Simulation summary

Formula & Symmetry & Case & Functional & Calculated band gap [eV] & expt. \\
\hline
Nb-Ru-Sn compound Nb$_2$Ru$_3$Sn$_2$ & R3m, #160 & shear strain of +0.75% between the [1-100] and [11-20] directions & HSE06 & 0.73 & - \\
ε-Fe2N-type tungsten hemicarbide & - & uniaxial strain ∥ [0001]: +0.8% & r2SCAN & 0.00 & unstrained W2C (hexagonal): band gap 0 eV (a metal, no gap) \\
Hf2MnCdC & P4/mmm & - & HSE06 & 0.00 & - \\
Nb-W-Mo compound Nb$_2$W$_3$Mo$_4$ & P-3m1, #164 & - & HSE06 & 0.00 & - \\